Cu₂Sr₄O₇ in P2₁/c, no. 14 was studied in DFT-r2SCAN, where its energy above hull equals 0.0 meV/atom, its cohesive energy equals 4.88 eV/atom and its density equals 5.45 g/cm³.
L21 AlTiCo₂ was studied in DFT-r2SCAN, where its strongest Raman line equals 240 cm-1.
Within HSE06 with spin–orbit coupling, n-type conduction in LaBa₂SbO₆ in R-3, no. 148 is found to have a highest power factor over relaxation time (300 K) of 10 ×10¹⁰ W/(m K² s), a highest power factor over relaxation time (600 K) of 29 ×10¹⁰ W/(m K² s) and a highest power factor over relaxation time (900 K) of 50 ×10¹⁰ W/(m K² s).
MnCoNiF₆ in P4₂nm, no. 102 was studied in r2SCAN+U, where its isochoric specific heat at 298 K equals 0.671 J/(g K).
CdHgO₂ in R-3m, no. 166 was studied in r2SCAN with spin–orbit coupling (remark: The undoped crystal's own electrons and holes change the coefficient by 10 μV/K or more up to 10¹⁹ per cm³ at 900 K, and the second set's often at heavier doping and lower temperature too. Those values hang on the gap, and on giving electrons and holes the same relaxation time. r2SCAN usually makes a gap too narrow. HSE06 gives these bands a gap of 1.96 eV), where its undoped Seebeck coefficient (a, 600 K) equals -374 μV/K, its undoped Seebeck coefficient (a, 900 K) equals -228 μV/K, its undoped Seebeck coefficient (c, 600 K) equals -406 μV/K and its undoped Seebeck coefficient (c, 900 K) equals -258 μV/K.
N-type conduction in In₅Sr₃ in Cmcm, no. 63 was studied in r2SCAN with spin–orbit coupling (remark: The undoped crystal's own electrons and holes change the coefficient by 10 μV/K or more up to 10²¹ per cm³ at 300 K, up to 10²¹ at 600 K and up to 10²¹ at 900 K, and the second set's often at heavier doping and lower temperature too. Those values, of which some even have their sign reversed, hang on the overlap, and on giving electrons and holes the same relaxation time. r2SCAN can close a real gap. HSE06 gives these bands no gap), where its Seebeck coefficient at 300 K (doping 1e+18 per cm³) equals 6 μV/K, its Seebeck coefficient at 300 K (doping 1e+19 per cm³) equals 6 μV/K, its Seebeck coefficient at 300 K (doping 1e+20 per cm³) equals 6 μV/K and its Seebeck coefficient at 300 K (doping 1e+21 per cm³) equals 13 μV/K.
Within r2SCAN and r2SCAN+rVV10, SnNa₄Se₄ in P-42₁c, no. 114 (remark: signs depend on the cell's orientation) is found to have an electrons' part of the Pockels coefficient (r41) of -2.29 pm/V and an electrons' part of the Pockels coefficient (r63) of -2.25 pm/V.
Within r2SCAN with spin–orbit coupling, hole carriers in CaP₂N₄ in Cc, no. 9 is found to have a Seebeck coefficient at 600 K (doping 1e+18 per cm³) of 708 μV/K, a Seebeck coefficient at 600 K (doping 1e+19 per cm³) of 510 μV/K, a Seebeck coefficient at 600 K (doping 1e+20 per cm³) of 314 μV/K and a Seebeck coefficient at 600 K (doping 1e+21 per cm³) of 129 μV/K.
Within r2SCAN with spin–orbit coupling, I-Cu2WS4 in I-42m is found to have a undoped Seebeck coefficient with scattering by density of states (900 K) of 324 μV/K.
Electrons in SnP2Se3S3 in R3 was studied in HSE06 with spin–orbit coupling, where its Seebeck coefficient at 600 K (doping 1e+18 per cm³) equals -511 μV/K, its Seebeck coefficient at 600 K (doping 1e+19 per cm³) equals -320 μV/K, its Seebeck coefficient at 600 K (doping 1e+20 per cm³) equals -181 μV/K and its Seebeck coefficient at 600 K (doping 1e+21 per cm³) equals -92 μV/K.
In₃MgSr in I-4m2, no. 119 was studied in DFT-r2SCAN, where its rms displacement along one axis at 0 K (Sr) equals 0.050 Å, its rms displacement along one axis at 0 K (Mg) equals 0.065 Å and its rms displacement along one axis at 0 K (In) equals 0.044 Å.
Within r2SCAN with spin–orbit coupling, BaLaAuTe2S in Cmcm (remark: The undoped crystal's own electrons and holes change the coefficient by 10 μV/K or more up to 10¹⁸ per cm³ at 900 K, and the second set's often at heavier doping and lower temperature too. Those values hang on the gap, and on giving electrons and holes the same relaxation time. r2SCAN usually makes a gap too narrow) is found to have a undoped conductivity over relaxation time (600 K) of 0.00017 ×10¹⁸ per Ω m s and a undoped conductivity over relaxation time (900 K) of 0.0097 ×10¹⁸ per Ω m s.